ωB97M-V/SMD//B3LYP-D4 with no outer waters gives [Cd(OH)(H2O)5]+ in water (S = 0 state in an octahedral environment) a bond order between cadmium and coordinated OH⁻ from Wiberg analysis of 0.25, a minimum cadmium–water Wiberg bond index of 0.08 and a Cd–H₂O Wiberg bond order (highest value) of 0.10.